Calculated properties

alpha-quartz SiO2 in P3221, Tc on Si's site, charge 0, spin 1/2, about C2 symmetry, nucleus: Tc with 4 O at 1.85 to 1.86 Å, part of the defect and with the most spin by PBEsol on HSE06 geometries (remark: not checked against measurements; the ground state is unsure) -> ⁹⁹Tc quadrupole coupling χ = eQV_zz/h -9.97 MHz